PtLi [P$\bar{6}$m2, no. 187] by r2SCAN + SOC + Boltzmann transport (remark: the same calculation in r2SCAN missed its lab check) → electron mean free path λ along a at 295 K, from the ρλ product and the phonon-limited resistivity 18.5 nm, electron mean free path in the c direction at 295 K, as the ρλ product over the electron-phonon resistivity 26.0 nm, current-weighted electron MFP along a at 295 K 19.8 nm, current-weighted electron mean free path along the c axis at 295 K 26.4 nm
GaAu$_{2}$Mg [P6$_{3}$/mmc, no. 194] by RPBE + Boltzmann transport (remark: the same calculation in r2SCAN missed its lab check) → electron mean free path λ along a at 295 K, from the ρλ product and the phonon-limited resistivity 13.6 nm, electron mean free path in the c direction at 295 K, as the ρλ product over the electron-phonon resistivity 10.6 nm, current-weighted electron MFP along a at 295 K 14.3 nm, current-weighted electron mean free path along the c axis at 295 K 11.6 nm